Task: estimate the r²SCAN+rVV10 with HSE06 band edges result for a V_W center in hexagonal tungsten molybdenum sulfide (WMoS4) (P-6m2, #187) (defect formation energy minimized over growth conditions).
Answer: formation energy with Fermi level in mid gap 3.83 eV